First-principles data

1. ZrTiGe2Si2 in F222, No. 22: LDA D(E) averaged from about 0.2 eV below to about 0.2 eV above EF 0.351 states/eV per atom